Computed values

Within rev-vdW-DF2//r2SCAN+rVV10, the reaction La-O-H* + Zr(NMe2)4 → La-O-Zr(NMe2)3* + HNMe2 (next cycle's ligand exchange; following O-H* + LaCp3 → O-La(C5H5)2* + CpH and then O-La(C5H5)2* + H2O → O-La(C5H5)(OH)* + CpH and then O-La(C5H5)(OH)* + H2O → O-La(OH)2* + CpH; the grafted La is bonded to two O and two OH of the surface) on (101) surface of α-cristobalite SiO2 with 4.9 Q³ silanols per nm² (simulation box cross-sectional area: 1.63 nm2) (remark: r2SCAN+rVV10 missed its lab check on barriers; a barrierless path may exist; a lower path may exist; other bonds change too; the starting surface has a lower form) is found to have a transition-state energy above the adsorbed reactants of 0.84 eV.
Within PBEsol ΔSCF on r2SCAN+rVV10 geometries, a C atom (in C2H6N; bonded to 3 H and N; one of 4 alike) of the adsorbed product of the step Hf(NMe2)3* → Hf(NMe2)2* + NMe2* (earlier: Hf(NMe2)4 dissociates at its bond to NMe2) on bare m-HfO2(-111) surface (surface coverage 0.76 nm⁻²) (remark: not checked against measurements; the product may have lower forms) is found to have a core-level C 1s binding-energy shift relative to C bonded to 3 H and N in gaseous Hf(NMe2)4, a mean over 8 such atoms of -0.72 eV.